[PBEsol] AsGaO2S in No. 99: atomic volume = 14.1 Å³/atom
[PBEsol] Al5Cu2NiRh2 in No. 8: atomic volume = 13.9 Å³/atom
[MACE-MPA-0 (machine-learned potential)] CSi7 in No. 115: atomic volume = 17.5 Å³/atom
[PBEsol] Ta2TiSiC4 in No. 160: atomic volume = 10.1 Å³/atom
[LAK] ZrCaLi2As4 in No. 99: atomic volume = 19.6 Å³/atom
[PET-OMat-S+D3(BJ) (machine-learned potential)] Kr in Fm-3m, at 2 GPa: atomic volume = 39.0 Å³/atom
[HSE06+D3] Al3ScS4F4 in No. 156: atomic volume = 20.5 Å³/atom
[rVV10] CSe2 in No. 136, input structure in space group P42/mnm: atomic volume = 29.4 Å³/atom
[r2SCAN+SOC] Hf3B2 in No. 127: atomic volume = 14.5 Å³/atom
[PBEsol] Al2Cu3CoHf2 in No. 156, uniaxial strain ε = -1.6% along [11-20]: atomic volume = 14.5 Å³/atom
[LDA] GaAl3P3Bi in R3m: atomic volume = 22.4 Å³/atom
[PBEsol] Pb2SnCdTe4 in R-3m: atomic volume = 31.2 Å³/atom